Simulation summary

ZrNi₂Pt (Cmcm) by DFT (r2SCAN) → 300 K resistivity of 8-nm-wide square nanowires calculated with the r²SCAN functional 44.1 μΩ·cm
Li6Sb (R-3m) by DFT (r2SCAN) → 300 K resistivity of 8-nm-wide square nanowires calculated with the r²SCAN functional 44.2 μΩ·cm
Rb₂K₅ZnSn (P6̄m2) by DFT (r2SCAN) → 300 K resistivity of 8-nm-wide square nanowires calculated with the r²SCAN functional 24.4 μΩ·cm
ThCr2Si2-type LaIr₂Si₂ by DFT (r2SCAN) → 300 K resistivity of 8-nm-wide square nanowires calculated with the r²SCAN functional 17.2 μΩ·cm
ScCuSn (P6₃mc) by DFT (r2SCAN) → 300 K resistivity of 8-nm-wide square nanowires calculated with the r²SCAN functional 60.6 μΩ·cm
Y₂P (R3̄m) by DFT (r2SCAN) → 300 K resistivity of 8-nm-wide square nanowires calculated with the r²SCAN functional 44.3 μΩ·cm, phonon-limited resistivity–density product at 300 K 157.8 μΩ cm g/cm³
SrPt₂Zn₂ (I4/mmm) by DFT (r2SCAN) → 300 K resistivity of 8-nm-wide square nanowires calculated with the r²SCAN functional 31.8 μΩ·cm
KPdPb (P21/m) by DFT (r2SCAN) → 300 K resistivity of 8-nm-wide square nanowires calculated with the r²SCAN functional 53.7 μΩ·cm
YPdPt₂ (P4/mmm) by DFT (r2SCAN) → 300 K resistivity of 8-nm-wide square nanowires calculated with the r²SCAN functional 22.4 μΩ·cm
CaNiAsH (P3m1) by DFT (r2SCAN) → 300 K resistivity of 8-nm-wide square nanowires calculated with the r²SCAN functional 21.6 μΩ·cm
CaNiIn4 (Cmcm) by DFT (r2SCAN) → 300 K resistivity of 8-nm-wide square nanowires calculated with the r²SCAN functional 22.9 μΩ·cm
ZrZnInAl (Pmmm) by DFT (r2SCAN) → 300 K resistivity of 8-nm-wide square nanowires calculated with the r²SCAN functional 26.9 μΩ·cm
Zr6MoSb2 (P-62m) by DFT (r2SCAN) → 300 K resistivity of 8-nm-wide square nanowires calculated with the r²SCAN functional 88.4 μΩ·cm
B1 YAs by DFT (r2SCAN) → 300 K resistivity of 8-nm-wide square nanowires calculated with the r²SCAN functional 132.9 μΩ·cm
Lu₂PS (P4/mmm) by DFT (r2SCAN) → 300 K resistivity of 8-nm-wide square nanowires calculated with the r²SCAN functional 25.2 μΩ·cm
ZrBe2H (P-6m2) by DFT (r2SCAN) → 300 K resistivity of 8-nm-wide square nanowires calculated with the r²SCAN functional 13.5 μΩ·cm